tetragonal Ni<sub>6</sub>NbTe<sub>2</sub> in I-4m2, #119 by r2SCAN meta-GGA => enthalpy of formation -0.10 eV atom⁻¹
tetragonal NiCeB<sub>4</sub> in I4/mmm, #139 by r2SCAN meta-GGA => enthalpy of formation -0.61 eV atom⁻¹
triclinic CrZr<sub>7</sub>P<sub>16</sub>O<sub>56</sub> in P-1, #2 by DFT (PBEsol) => enthalpy of formation -2.63 eV atom⁻¹
tetragonal Al<sub>2</sub>GaMn in I4/mmm, #139 by r2SCAN meta-GGA => enthalpy of formation -0.18 eV atom⁻¹